r2SCAN gives Pd3Sc7H8 in P6_3mc, no. 186 a first-step weight loss due to H2 release of 0.94 %. r2SCAN predicts that Ga2PdCo in Fm-3m, no. 225 has a cell volume per atom of 14 A^3/atom. r2SCAN predicts that Y2NbO5 in C2/m has a calculated band gap E_g of 1.3 eV. r2SCAN predicts that ZnGa2SiN4 in P3m1 has a cell volume per atom of 11 A^3/atom.